Simulation summary

## amorphous Zn2SiO4 network, reaction Si-O + H2O → Si-OH + H-O of one molecule with one Si-O bond, at one 1.62 Å bond picked as typical, with the attacked Si bonded to 4 O, and the leaving O to 1 Si and 2 Zn at angles of 120° and 141° to the bond
PBE0-D3(BJ) on r2SCAN+rVV10 geometries results
remark: a learned potential made the glass; the highest of 2 saddles; the attacked bond doesn't fully break
calculated transition-state band gap at Γ: 4.97 eV

## amorphous carbon-doped silicon oxide (SiCOH) with a methyl/Si molar ratio of two thirds (represented by Si27C18O45H54), reaction Si-O + HBr → Si-Br + H-O of one molecule with one Si-O bond, at one 1.65 Å bond picked for a low transition state, with the attacked Si bonded to 3 O and 1 C, and the leaving O to 2 Si at an angle of 127° to the bond
PBE0-D3(BJ) on r2SCAN+rVV10 geometries results
remark: the glass is a bond-switching model
calculated E_g(Γ) before the molecule arrives: 7.88 eV
calculated zone-center band gap of the supercell with the intact molecule next to the reaction site: 7.64 eV
calculated transition-state band gap at Γ: 7.02 eV
calculated E_g(Γ) of the product cell: 7.90 eV